DFT results

| Formula | Space group | Functional | Remark | Energy relative to the Pbcm structure [meV/atom] |
|---|---|---|---|---|
| orthorhombic TlF | Cmcm | DFT (r2SCAN) | doubtful: it includes the strain energy of another functional's geometry | 14.86 |